Calculated properties

PbO in P4/nmm, tetragonal; r²SCAN (remark: of the electrons alone, at long wavelengths); refractive index 2.36; birefringence Δn 0.0818 [expt.: refractive index = 2.61 (litharge), size of the birefringence = 0.13 (litharge, at 671 nm, ordinary minus extraordinary index, Li light)]